{"compound": "O adatom on clean Ru(10-10)", "system": "1.09 adsorbates per nm²", "method": "rev-vdW-DF2", "length of the shortest adsorbate-to-surface O-Ru bond [Å]": 2.02}